Simulation summary

The reaction PH3(g) → PH2* + H* (dissociative adsorption; PH2 goes to the B atom and H to the Ge atom) at the two atoms of one dimer (bare Ge and bare B) on 2×1-reconstructed clean Ge(001) (2.56 nm² surface cell) was studied in r²SCAN+rVV10, where its new P-B bond length in the product equals 1.96 Å and its new H-Ge bond length in the product equals 1.54 Å.